Computed values

With GFN1-xTB (tight binding), we obtain for Al2Ga2P3As (Pm) (-1.6% uniaxial strain along [100]) a V/N of 21.8 Å3/atom.